Calculations on interstitial H next to interstitial O in HfO2 (Pca21) (charge +1, at a 3-fold site of O, C1 symmetry) with HSE06 at r2SCAN's lattice (remark: the structure may be metastable in r2SCAN) yield a length of the defect's H-O bond of 0.966 Å, a H...O separation between the hydrogen of the defect and the closest acceptor it points towards of 2.106 Å and a d(O–O) at the defect of 1.421 Å.

Calculations on Li2La2Ge3 (lithium lanthanum germanide) (Cmcm, no. 63) (r2SCAN structure, axes a < c < b) with HSE06 + Boltzmann transport with a constant mean free path (remark: the same calculation in r2SCAN missed its lab check; so anisotropic that a polycrystal's value can lie far from the mean) yield a Hall carrier density at 295 K from the absolute value of the average Hall coefficient of 1.02 ×10²² cm⁻³ and a Hall mobility per nm of mean free path at 295 K of 0.791 cm²/Vs.

Calculations on the gas-phase dissociative ionization e⁻ + ReO3Me → ReO2Me + O⁺ + 2 e⁻ with r2SCAN-D4//ωB97X-D3(BJ) (remark: not checked against measurements) yield a 0 K thermochemical limit for the reaction of 20.62 eV.

With r2SCAN+rVV10, we obtain for wurtzite Al0.67Sc0.33N with 16.7% Ga on the cation sublattice ((0001) film at -3% biaxial strain, one quasi-random Al24Sc16Ga8N48 cell) (remark: this method missed its lab check) a thickness-mode electromechanical coupling coefficient kt² of 5.4 %.

With r2SCAN+rVV10, we obtain for the reaction Ta-O + H2 → Ta-H + H-O of one molecule with one Ta-O bond in Ta2O5 in non-crystalline form (at one 1.95 Å bond picked as typical, with the attacked Ta bonded to 6 O, and the leaving O to 2 Ta at an angle of 145° to the bond, before the molecule comes) (remark: a learned potential made the glass) an atoms-in-molecules (AIM) charge on the Ta undergoing attack of 3.03 e and a leaving O Bader charge of -1.16 e.

Calculations on an O atom (bonded to 3 Ga; 2.86 Å from the defect) at interstitial H (charge -1; as H on metal; nearest metals Ga at 1.5 Å, Ga at 2.9 Å, Ga at 2.9 Å, Ga at 3.0 Å and Ga at 3.3 Å) in am-Ga2O3 with r2SCAN (remark: not checked against measurements; a learned potential made the glass; usually not the lowest form at this charge; without the cell's charged background, about 0.2 eV higher per unit of positive charge; with the core hole its sign may differ) yield an initial-state O 1s binding energy relative to the average for oxygen in the defect-free film of -0.32 eV and an O 1s BE shift (initial state only, same atom, defective minus pristine) of -0.35 eV.

Calculations on a silicon-vacancy complex in Rh (Fm-3m, no. 225) (in the lowest form on its migration path) with r2SCAN (remark: the same calculation in PBEsol missed its lab check) yield an Ω_rel of -6.6 Å³.

With CCSD(T)//ωB97X-D3(BJ), we obtain for the electron-induced loss of a singly charged oxygen cation from gas-phase Sn(O)H leaving neutral SnH and 2 free electrons (remark: not checked against measurements) a 0 K thermochemical limit for the reaction of 17.06 eV.

With r2SCAN with a full core hole, we obtain for an O atom (neighbours In at 2.06 Å (which has 6 O), In at 2.06 Å (6 O), In at 2.10 Å (6 O)) in amorphous In2O3 (defect-free, quenched sample 3, 1 eV broadening, energy scale calibrated to ZnO's measured peak) (remark: not checked against measurements; a learned potential made the glass) a σ_peak (O K-edge absorption, 1st of 2 peaks) of 0.85 Mb and an O K-edge absorption cross section at the 2nd of 2 peaks of 0.80 Mb.

Calculations on the gas-phase reaction Mn(Me-amd)2 + H2O → Mn(OH)(Me-amd) + HMe-amd (Me-amd: N,N'-dimethylacetamidinato) with ωB97M(2)//PBE0-D3(BJ) (remark: not checked against measurements) yield a ΔH_rxn at 298 K of 44.3 kJ/mol.

Calculations on the reaction P-O + NH3 → P-NH2 + H-O of one molecule with one P-O bond in phosphosilicate glass (PSG) with P:Si = 1:8 (Si32P4O74 model) (at one 1.55 Å bond picked as typical, with the attacked P bonded to 4 O, and the leaving O to 1 P and 1 Si at an angle of 147° to the bond) with PBE0-D3(BJ) on r2SCAN+rVV10 geometries (remark: not checked against measurements; the glass is a bond-switching model) yield an energy of the unreacted molecule adjacent to the bond vs. the isolated molecule and guest-free glass of -0.31 eV.

Calculations on the Mo–Cs pair (neutral atoms, isolated) (lowest electronic state found, the interaction energy over the bare nuclei's repulsion) with scalar-relativistic r2SCAN (remark: not checked against measurements) yield a Coulomb screening function at an internuclear distance of 0.35 Å of 0.0919, a Coulomb screening function at an internuclear distance of 0.4 Å of 0.0723, a Coulomb screening function at an internuclear distance of 0.45 Å of 0.0587, a Coulomb screening function at an internuclear distance of 0.5 Å of 0.0485, a Coulomb screening function at an internuclear distance of 0.6 Å of 0.0333 and a Coulomb screening function at an internuclear distance of 0.7 Å of 0.0226.

Calculations on the reaction Si-O + H2 → Si-H + H-O of one molecule with one Si-O bond in organosilicate glass (SiCOH) with 25% of the bridging O atoms replaced by CH2 (Si32C16O48H32 supercell) (at one 1.62 Å bond picked as typical, with the attacked Si bonded to 3 O and 1 C, and the leaving O to 2 Si at an angle of 138° to the bond, with the molecule beside it, before it reacts) with r2SCAN+rVV10 (remark: the glass is a bond-switching model) yield a r(Si_attacked–O_leaving) of 1.62 Å, an internuclear distance r between the target silicon and the molecule's hydrogen atom that attacks it of 3.78 Å, an interatomic distance between the reacting molecule's attacking H and the migrating H of 0.74 Å and an interatomic distance between the departing O and the migrating H of 5.85 Å.

Calculations on wurtzite GaN with Li on 12.5% of the cation sites and Hf on 25% of the cation sites (stress-free, one quasi-random Ga30Hf12Li6N48 cell) with r2SCAN+rVV10 (remark: not checked against measurements) yield a thickness-mode electromechanical coupling coefficient kt² of 23.7 %.

With HSE06+rVV10 on r2SCAN+rVV10 geometries, we obtain for one Pt atom on free-standing monolayer h-BN with a single B vacancy (remark: the same calculation in r2SCAN+rVV10 missed its lab check) an Eb at the lowest-energy site, relative to the free atom (positive = bound) of 7.08 eV, an ETS (through-sheet penetration, free atom = 0) of -5.70 eV, a lowest-energy-site energy with respect to an adatom on the pristine monolayer of -5.53 eV and a ΔETS for passing through the sheet (ref. adatom on pristine sheet) of -4.15 eV.

Calculations on an O atom (bonded to 1 In, 1 Ga and 1 Zn; 2.67 Å from the defect) at an O vacancy (charge +2; the missing O was bonded to 1 In and 2 Ga; nearest metals In at 2.1 Å, Ga at 2.6 Å, Ga at 2.6 Å, In at 3.3 Å and Zn at 3.4 Å) in amorphous InGaZnO4 with a low mass density of 5.53 g cm⁻³ with HSE06 on r2SCAN geometries (remark: such values missed their lab check; a learned potential made the glass) yield a ¹⁷O quadrupole coupling constant (C_Q) of 5.34 MHz.

Calculations on the dissociation step *Mo(C6H6)(CO)3 → *Mo(C6H6)(CO)2 + *CO on the (110) facet of Mo with rev-vdW-DF2 (remark: it probably has a faster way to split) yield a molybdenum-carbon distance in the activated complex (bond being broken) of 2.65 Å, a magnitude of the imaginary vibrational wavenumber at the saddle point, slab kept rigid of 53 cm⁻¹, a net QTAIM charge on the adsorbate in the transition state of -2.89 e and an E_ZPE(TS) − E_ZPE(IS) of -0.05 eV.

Calculations on Cu substituting for Al at the Σ5 (310)[001] symmetric tilt grain boundary in L12 Al3Sc (0.95 solute atoms per nm²) with PBEsol + Landauer transport (remark: the same calculation in r2SCAN missed its lab check on pure metals' clean boundaries; may not be converged) yield a solute-induced increase in specific grain boundary resistance of 0.030 fΩ m², a resistance-area product of 1.79 fΩ m², an average reflection probability R of 51.0 % and a Landauer conductance divided by cross-sectional area of 0.2851 ×10¹⁵ S/m².

Calculations on Mo((CH3)3CNH)((CH3)3CN)(NH2) adsorbed on Mo/N-terminated β-Mo2N(001) with optB88-vdW//rev-vdW-DF2 (remark: the same calculation in rev-vdW-DF2 missed its lab check; the program warned about an electronic state) yield an energy of formation from Mo(s), CH4(g), NH3(g) and H2(g) of 1.89 eV.

With r2SCAN on r2SCAN+rVV10 geometries, we obtain for Hf_Al at the 180° domain wall parallel to (10-10) in hexagonal wurtzite AlN (the zigzag inversion boundary IDB*, at +4% biaxial strain across the polar axis, charge +1, one defect per 94 Å² of wall, wall moving held flat) (remark: not checked against measurements; uncorrected for its images' field, which can attract the wall) a barrier to the wall stepping through the defect in the more favourable direction of 1.780 eV, a migration barrier for the domain-wall step through the defect, harder direction of 1.855 eV, an overall migration barrier of the domain wall past the defect in the easier direction of 2.148 eV and an overall DW propagation barrier across the defect site (harder direction) of 2.181 eV.

Calculations on the homogeneous gas reaction in which MoCl4 and Si2H6 swap ligands to yield MoHCl3 and SiH3SiH2Cl with ωB97X-D3(BJ) yield a transition-state entropy relative to the separated reactants at 298 K and 1 bar for the triplet pathway of -154.4 J/(mol K) and a ΔZPE‡ relative to separated reactants (triplet path) of 5.6 kJ/mol.

With r2SCAN+rVV10, we obtain for Pca2_1 ZrO2:Al with 6.25% Al on the cation sublattice and 1.56% compensating plus 1.56% uncompensated V_O on the O sublattice (stress-free, one quasi-random Zr30Al2O62 cell, uniform polarization reversal with oxygen crossing the cation planes, through Pbcm) a mean anion displacement between the two polarization states, relative to the cations of 0.766 Å and an effective anion charge averaged over the switching path of -2.02 e.

Calculations on vacant O site in amorphous In–Ga–Zn oxide (In:Ga:Zn = 2:1:2) (161-atom sample no. 7) with DD-PBE0 (remark: a learned potential made the glass; not checked against measurements; corrected for the glass's own relaxation) yield a thermodynamic (+2/0) level measured downwards from the conduction band minimum, with the site optimized separately for each charge state of 0.19 eV.

With r2SCAN, we obtain for the (110) surface of RuAl (Pm-3m) (16.9 Å slab, relaxed in the 1×1 cell, cut between atomic planes 2.11 Å apart, with Ru and Al outermost on both sides, for the Al atom 0.02 Å below the outermost atom) (remark: r2SCAN probably overstates the clean faces' magnetism) an outward displacement from the ideal bulk position of -0.04 Å, an in-plane displacement from the bulk position of 0.00 Å, a net Bader charge of 1.64 e, a minimum Al-Ru distance of 2.562 Å and an atomic magnetic moment of 0.01 μ_B.